DFT results

With r²SCAN, we obtain for CuF4Zn (C2/c) a formation energy of -2.18 eV/atom.

Calculations on Ni5Cu5Zn2 (C2/m) with r²SCAN yield a formation energy of -0.03 eV/atom.

Calculations on Ni8Sc3Y (P3m1) with r²SCAN yield a formation energy of -0.43 eV/atom.

Calculations on Hf3Rh4Y (R-3m) with r²SCAN yield a formation energy of -0.90 eV/atom.

With r2SCAN+U, we obtain for Co3(PO4)2·H2O (P2_1/c) a formation energy of -1.86 eV/atom.

Calculations on Br4H2HoPr (P-6m2) with r2SCAN+rVV10 yield a formation energy of -1.75 eV/atom.

With r²SCAN, we obtain for CuP2Y (Fmm2) a formation energy of -0.99 eV/atom.

With r2SCAN+rVV10, we obtain for Sb4Sn3 (P-43m) a formation energy of 0.04 eV/atom.

Calculations on chalcanthite (CuSO4·5H2O) with r2SCAN+rVV10 yield a formation energy of -1.14 eV/atom. In experiments on CuSO4·5H2O (P-1), the formation enthalpy is -544.45 kcal/mol for CuSO4(H2O)5, or -1.1243 eV/atom (chalcanthite, 298 K).

With r²SCAN, we obtain for KNa2NpO4 (Fmmm) a formation energy of -2.50 eV/atom.

Calculations on P8PdTi11 (Pbam) with r²SCAN yield a formation energy of -1.24 eV/atom.

Calculations on La2MgH8 (Immm) with r²SCAN yield a formation energy of -0.55 eV/atom.

Calculations on C17H12ClNO2 (P-1) with r2SCAN+rVV10 yield a formation energy of -0.13 eV/atom.

With r²SCAN, we obtain for Al4InRhSc (P4/mmm) a formation energy of -0.63 eV/atom.

Calculations on MgRu5V4 (P4/mmm) with r²SCAN yield a formation energy of -0.34 eV/atom.

Calculations on BaH6RuZn (P312) with r²SCAN yield a formation energy of -0.32 eV/atom.

With r²SCAN, we obtain for Mg2N3W (C2/c) a formation energy of -0.94 eV/atom.

With r2SCAN+rVV10, we obtain for AuBaLaS3 (Pnma) a formation energy of -1.88 eV/atom.

With r2SCAN+rVV10, we obtain for Y5SnTe4 (I4/m) a formation energy of -1.48 eV/atom.

With r²SCAN, we obtain for Ga4ScSr (P6/mmm) a formation energy of -0.59 eV/atom.

With r2SCAN+rVV10, we obtain for Cs2MgCd2Se4 (C2/m) a formation energy of -1.17 eV/atom.

With r2SCAN+rVV10, we obtain for CaSn2Sb (P4/mmm) a formation energy of -0.42 eV/atom.

With r²SCAN, we obtain for PdSe2Y3 (Fddd) a formation energy of -1.62 eV/atom.

Calculations on ordered Ta1.5Nb0.5Ru (Cmmm) with r²SCAN yield a formation energy of -0.36 eV/atom.